| Compound | Space group | Functional | Bulk modulus [GPa] |
|---|---|---|---|
| MgTl2As2 | R-3m, no. 166 | DFT (PBE) | 33 |